DFT results

## α-cristobalite SiO2(101) with 4.9 F per nm², ligand transfer F* + SiF2Cl2 → Cl* + SiF3Cl, which hands Cl to a top Si atom (originally bonded to 3 O and 1 F), 1.63 nm² cell
RPBE//r2SCAN+rVV10 results
remark: not checked against measurements
adsorption energy before reaction (negative if bound): 0.19 eV
energy change of reaction, separated reactants to products after desorption: 0.05 eV
final-state energy before desorption, relative to the separated reactants: 0.19 eV
energy to desorb the gaseous product: -0.14 eV